r2SCAN+rVV10 run on fluorinated wurtzite ZnO(0001), with 5.6 bridging F per nm², after replacing 0.9 O per nm² by 2 F each, 1.08 nm² cell (remark: a rebuilt layer, which a real surface needn't reach; the polar slab has an unscreened field) finished: average Bader charge of added F bonded to 4 Zn, at least one of which lies more than 0.6 Å above it = -0.80 e, mean bond length d_F–Zn of an added F atom bound to 4 Zn with at least one of them over 0.6 Å higher than itself = 2.204 Å
r2SCAN+rVV10 run on AlN(10-10), with one NH2 on each top Al and one H on each top N, after adsorbing 8.6 HCl per nm², 0.93 nm² surface cell finished: mean Bader charge of added Cl bonded to 1 Al = -0.82 e, ⟨d(Cl–Al)⟩ for added Cl bonded to 1 Al = 2.150 Å